DFT results

| formula | symmetry | case | method | remark | static dielectric constant | experiment |
|---|---|---|---|---|---|---|
| TlInTeS4 | I-4 | - | DFT-PBEsol | doubtful | 20.8 | - |
| Ca4H6BrCl | C2/m | under biaxial strain of -0.75% in the (010) plane | DFT-r2SCAN | - | 13.1 | - |
| stannic selenide | Fdd2 | - | DFT-r2SCAN | - | 10.0 | SnSe2 (P-3m1): static permittivity 23.2 (in the basal plane, infrared reflectivity) |
| Zn4SSe3 | P3m1 | -1% biaxial strain in the (0001) plane | DFT-r2SCAN | - | 8.9 | - |
| Cs2PoBr2Cl4 | I4/mmm | - | DFT-PBEsol | - | 8.2 | - |
| CaLaAsTe | R3m | lattice fixed to that of CaLaAsSe | r²SCAN+D3(BJ) | - | 16.3 | - |
| Zn4O3S | I-42m | under 12 GPa | DFT-PBEsol | doubtful | 9.5 | - |
| Li3LuBr6 | R3 | - | DFT-PBEsol | - | 10.3 | - |
| Cs4Pt2S2TeSe | Cm | under 8 GPa | DFT-r2SCAN | - | 8.4 | - |
| BeCuP | F-43m | - | DFT-PBEsol | - | 20.7 | - |
| MgZn5S6 | P3m1 | - | DFT-PBEsol | - | 8.6 | - |
| Cs2CoS2F | P-3m1 | +0.75% axial strain in the [0001] direction | DFT-r2SCAN | - | 10.9 | - |
| LiAlSe2 | I-42d | - | r²SCAN+D3(BJ)-ATM | - | 6.8 | - |
| AuAlS2 | P42/m | - | DFT-PBEsol | - | 6.2 | - |
| K2CdTiO4 | I-4 | - | DFT-PBEsol | - | 10.4 | - |
| LiHfNO | P-6m2 | - | DFT-PBEsol | - | 17.4 | - |
| CaLa2TiO6 | R3 | on the lattice of CaLa2HfO6 | DFT-PBEsol | - | 30.1 | - |
| silver thioaluminate | P3m1 | - | DFT-PBEsol | - | 19.7 | - |
| Mg2AgGaSe4 | I-42m | - | DFT-PBEsol | - | 9.0 | - |
| Fr2RbK3H6 | Cm | - | DFT-PBEsol | - | 9.9 | - |
| Li6Br2I3Cl | P1 | - | DFT-PBEsol | - | 5.1 | - |
| Sr3PBr3 | Pm-3m | - | DFT-r2SCAN | - | 9.7 | - |
| MgH4O2BrCl | Cm | - | DFT-PBEsol | - | 5.3 | - |
| wurtzite-derived Zn3MoN4 | - | under biaxial strain of -2% in the (001) plane | DFT-PBEsol | - | 14.1 | - |